First-principles data

crystal & symmetry & functional & lowest optical-branch frequency at the BZ center (negative for an imaginary mode) [cm-1] & electron-phonon coupling parameter & electron mean free path at 300 K [nm] \\
\hline
TaW₄Ti & Cmm2 & DFT (PBEsol) & 55.33 & 0.830 & 6.644 \\